r2SCAN run on monoclinic titania (C2) finished: calculated band gap = 3.22 eV [lab value: TiO2 (anatase, I41/amd): band gap = 3.18 eV]
r2SCAN run on hexagonal ZrLa₃Sb₂As₃ (P6₃/mcm) finished: calculated band gap = 0.00 eV